ZnInGaO₄ (R3m, #160), Al replacing Ga, ordered structure, neutral charge state, defect concentration 1×10²⁰ cm⁻³; r2SCAN + T-matrix and Boltzmann transport (remark: this method missed its lab check; the real, disordered material conducts heat much less well); phonon thermal conductivity parallel to the c-axis at T = 300 K: 17.0 W/(m·K)
β-Ga₂O₃, Cd replacing Ga, defect of charge -1 on the octahedral gallium site, ignoring scattering by free electrons and holes, mean over crystal directions; PBEsol (partly with r2SCAN force constants) + T-matrix and Boltzmann transport (remark: the same calculation in r2SCAN missed its lab check on dopants that give free carriers; the defect's scattering is probably a little low); 300 K lattice thermal conductivity at a defect density of 1E17 cm-3: 17.0 W/(m·K); phonon heat conductivity for 1 × 10¹⁸ defects per cubic centimetre at 300 K: 16.9 W/(m·K); phonon thermal conductivity at 300 K and a defect density of 1 × 10¹⁹ cm⁻³: 16.5 W/(m·K); 300 K lattice thermal conductivity at a defect density of 1E20 cm-3: 13.9 W/(m·K); lattice thermal conductivity at 300 K for a defect concentration of 1 × 10²¹ cm⁻³: 8.29 W/(m·K)